Calculated properties

formula & symmetry & case & theory & remark & result \\
\hline
(010)-oriented Li₂CdGeSe₂S₂ surface & Pmn2₁, No. 31 & against: water & band alignment (HSE06, as a correction to r2SCAN+rVV10) & - & margin for making hydrogen at pH 7 by HSE06 0.71 eV; margin for making oxygen at pH 7 by HSE06 1.21 eV; limiting margin for splitting neutral water by HSE06 at the most stable face 0.71 eV \\
(101)-oriented NaAgAl₂Se₄ surface & I4̄, No. 82 & against: water & band alignment (HSE06, as a correction to r2SCAN+rVV10) & from the mean of two faces 1.0 eV apart & margin for making hydrogen at pH 7 by HSE06 0.73 eV; margin for making oxygen at pH 7 by HSE06 0.89 eV; limiting margin for splitting neutral water by HSE06 at the most stable face 0.73 eV \\
(110)-oriented ordered Mg₀.₇₅Cd₀.₂₅Te surface & I4̄2m, No. 121 & atoms: as cut, against: water & band alignment (HSE06, as a correction to r2SCAN+rVV10) & - & margin for making hydrogen at pH 7 by HSE06 1.60 eV; margin for making oxygen at pH 7 by HSE06 0.17 eV; limiting margin for splitting neutral water by HSE06 0.17 eV \\
(010)-oriented lithium aluminum telluride surface & Pna2₁, No. 33 & against: water & band alignment (HSE06, as a correction to r2SCAN+rVV10) & - & margin for making hydrogen at pH 7 by HSE06 1.03 eV; margin for making oxygen at pH 7 by HSE06 0.79 eV; limiting margin for splitting neutral water by HSE06 at the most stable face 0.79 eV \\
T2-MgAl2C2 & P-3m1 & (0001) surface, against: water & band alignment (HSE06, as a correction to r2SCAN+rVV10) & - & margin for making hydrogen at pH 7 by HSE06 2.50 eV; margin for making oxygen at pH 7 by HSE06 -1.21 eV; limiting margin for splitting neutral water by HSE06 at the most stable face -1.21 eV \\
Tl2WOS3 & Pnma & (001) surface, against: water & band alignment (HSE06, as a correction to r2SCAN+rVV10) & - & margin for making hydrogen at pH 7 by HSE06 1.29 eV; margin for making oxygen at pH 7 by HSE06 0.61 eV; limiting margin for splitting neutral water by HSE06 at the most stable face 0.61 eV \\
(100)-oriented Pb₃Ti₂O₇ surface & Cmc2₁, No. 36 & against: water & band alignment (HSE06, as a correction to r2SCAN+rVV10) & - & margin for making hydrogen at pH 7 by HSE06 2.36 eV; margin for making oxygen at pH 7 by HSE06 -0.16 eV; limiting margin for splitting neutral water by HSE06 at the most stable face -0.16 eV \\
(100)-oriented thallium niobate surface & P2₁/c, No. 14 & against: water & band alignment (HSE06, as a correction to r2SCAN+rVV10) & - & margin for making hydrogen at pH 7 by HSE06 1.92 eV; margin for making oxygen at pH 7 by HSE06 0.08 eV; limiting margin for splitting neutral water by HSE06 at the most stable face 0.08 eV \\